First-principles data

CaN2Sn (R-3m), temperature: 300 by DFT-r2SCAN -> lattice thermal conductivity along c at 300 K by the Boltzmann equation in r2SCAN 12.52 W/(m K)
MnN2Si (Pna21) by r2SCAN, for one domain at 0 K -> size of the longitudinal piezoelectric coefficient d along c 3.2 pC/N
TiRuO4 (Cmmm) by DFT-r2SCAN -> energy of formation -2.2 eV/atom
InMgNaPbSe4 (P2/m) by DFT-r2SCAN -> volume 24 Å³/atom